The (001) surface of Sc2CuAs in Pmmn was studied in DFT-r2SCAN, where its surface energy equals 0.76 J m⁻².
a (011)-oriented BeZnSi2As4 surface in Pc was studied in DFT-r2SCAN, where its surface energy equals 0.94 J m⁻².
a (421)-oriented PdPt3Hg4 surface in P4/mmm was studied in DFT-PBEsol, where its surface energy equals 1.15 J m⁻².
a (100)-oriented Ag2PbMgS4 surface in I-4 was studied in r2SCAN+rVV10 (remark: may be polar), where its surface energy equals 0.64 J m⁻².